DFT results

compound	space group	method	result
Au3NiBa8	C222, no. 21	r²SCAN	Ba 5p orbital occupancy per atom 6.0; mean energy of the filled barium 5p states measured from the Fermi level -14.56 eV; Ni 3d orbital occupancy per atom 9.2; mean energy of the filled nickel 3d states measured from the Fermi level -1.51 eV; Au 5d orbital occupancy per atom 9.8; mean energy of the filled gold 5d states measured from the Fermi level -4.93 eV
In2Zr6ON	I4/mmm, no. 139	r²SCAN	O 2p orbital occupancy per atom 4.8; mean energy of the filled oxygen 2p states measured from the Fermi level -7.41 eV; N 2p orbital occupancy per atom 4.0; mean energy of the filled nitrogen 2p states measured from the Fermi level -5.19 eV
ZnMgLa2	P4/mmm, no. 123	r²SCAN	La 5d orbital occupancy per atom 2.7; mean energy of the filled lanthanum 5d states measured from the Fermi level -1.28 eV; La 4f orbital occupancy per atom 0.1; mean energy of the filled lanthanum 4f states measured from the Fermi level -0.77 eV; Zn 3d orbital occupancy per atom 9.9; mean energy of the filled zinc 3d states measured from the Fermi level -7.12 eV
Bi2Te3	C2/m	r²SCAN+rVV10	Bi 6s orbital occupancy per atom 2.0; centre of gravity of the occupied Bi 6s states with respect to the top of the valence band -10.63 eV; Bi 6p orbital occupancy per atom 2.6; Te 5s orbital occupancy per atom 1.9; centre of gravity of the occupied Te 5s states with respect to the top of the valence band -10.47 eV; Te 5p orbital occupancy per atom 4.3
AgKCsI3	P21/m, no. 11	r²SCAN+rVV10	I 5p orbital occupancy per atom 5.6; centre of gravity of the occupied I 5p states with respect to the top of the valence band -1.05 eV
Cu3K2CsAs2	R-3m, no. 166	r²SCAN+rVV10	As 4s orbital occupancy per atom 1.7; centre of gravity of the occupied As 4s states with respect to the top of the valence band -10.22 eV; As 4p orbital occupancy per atom 4.5; centre of gravity of the occupied As 4p states with respect to the top of the valence band -1.95 eV
Cu9Mn3Pr2As7	P-6, no. 174	r²SCAN	As 4s orbital occupancy per atom 1.6; mean energy of the filled arsenic 4s states measured from the Fermi level -12.23 eV; As 4p orbital occupancy per atom 4.2; mean energy of the filled arsenic 4p states measured from the Fermi level -4.36 eV
Zn22Ni3	C2/m, no. 12	r²SCAN	Ni 3d orbital occupancy per atom 9.1; mean energy of the filled nickel 3d states measured from the Fermi level -2.20 eV; Zn 3d orbital occupancy per atom 10; mean energy of the filled zinc 3d states measured from the Fermi level -7.93 eV
C14H30CuN8O2S2	P-1, no. 2	r²SCAN+rVV10	N 2p orbital occupancy per atom 3.6; centre of gravity of the occupied N 2p states with respect to the top of the valence band -5.08 eV; H 1s orbital occupancy per atom 0.6; centre of gravity of the occupied H 1s states with respect to the top of the valence band -6.16 eV; S 3p orbital occupancy per atom 4.4; centre of gravity of the occupied S 3p states with respect to the top of the valence band -2.70 eV
Sn4Zn3PdSr2	P-4m2, no. 115	r²SCAN	Sn 5p orbital occupancy per atom 3.5; mean energy of the filled tin 5p states measured from the Fermi level -2.73 eV
MnZn4Se5	P3m1, no. 156	r²SCAN	Zn 3d orbital occupancy per atom 10; centre of gravity of the occupied Zn 3d states with respect to the top of the valence band -6.77 eV; Mn 3d orbital occupancy per atom 5.3; centre of gravity of the occupied Mn 3d states with respect to the top of the valence band -2.75 eV; Se 4p orbital occupancy per atom 5.2; centre of gravity of the occupied Se 4p states with respect to the top of the valence band -2.83 eV
CaAg4Al8	I4/mmm	r²SCAN	Ag 4d orbital occupancy per atom 9.7; mean energy of the filled silver 4d states measured from the Fermi level -6.41 eV; Al 3p orbital occupancy per atom 2.4; mean energy of the filled aluminum 3p states measured from the Fermi level -4.03 eV
AcCrUO6	P-31c	r²SCAN+U	U 6d orbital occupancy per atom 1.7; centre of gravity of the occupied U 6d states with respect to the top of the valence band -4.21 eV; U 5f orbital occupancy per atom 2.4; centre of gravity of the occupied U 5f states with respect to the top of the valence band -2.60 eV; O 2p orbital occupancy per atom 4.6; centre of gravity of the occupied O 2p states with respect to the top of the valence band -3.02 eV
SmPdSb2	P4/nmm	r²SCAN	Sm 5d orbital occupancy per atom 2.2; mean energy of the filled samarium 5d states measured from the Fermi level -2.57 eV; Pd 4d orbital occupancy per atom 9.4; mean energy of the filled palladium 4d states measured from the Fermi level -3.26 eV; Sb 5s orbital occupancy per atom 1.6; mean energy of the filled antimony 5s states measured from the Fermi level -9.54 eV
Zn3CrZr4	P4/mmm, no. 123	r²SCAN	Zr 4d orbital occupancy per atom 3.4; mean energy of the filled zirconium 4d states measured from the Fermi level -1.79 eV; Cr 3d orbital occupancy per atom 5.0; mean energy of the filled chromium 3d states measured from the Fermi level -1.95 eV; Zn 3d orbital occupancy per atom 9.9; mean energy of the filled zinc 3d states measured from the Fermi level -7.30 eV
Sn2AgBa	Cmcm, no. 63	r²SCAN	Ba 5p orbital occupancy per atom 6.0; mean energy of the filled barium 5p states measured from the Fermi level -13.81 eV; Ag 4d orbital occupancy per atom 9.8; mean energy of the filled silver 4d states measured from the Fermi level -5.08 eV; Sn 5s orbital occupancy per atom 1.6; mean energy of the filled tin 5s states measured from the Fermi level -7.20 eV